Computed values

Formula & Case & Functional & Remark & Result \\
\hline
amorphous phase of InGaZnO$_{4}$ (3 K/ps quench) & Ga atom (neighbours O at 1.82, 1.83, 1.88 and 1.88 Å; nearest metal Ga at 3.00 Å), non-defective cell, melt-quench realization 4 & HSE06 ΔSCF on r2SCAN geometries & not checked against measurements; a learned potential made the glass & gallium 2p core-level binding energy minus its mean value in the film without defects 0.07 eV \\
amorphous SiO$_{2}$ with 4.1 OH/nm² & band of the Si-H stretch of SiH3 bonded to O (the higher in wavenumber of 2 such; one mode per cell) at the reacting site before the step O-H* + O-SiH3* → (O)2SiH2* + H2 (earlier: SiH3(NiPr2) binds at O-H and loses NiPr2 as HNiPr2), lateral cell size 1.5 nm² & GGA-PBEsol & one small patch, and a learned potential made the glass & mean bond length ⟨r⟩ of the stretching bonds 1.493 angstrom \\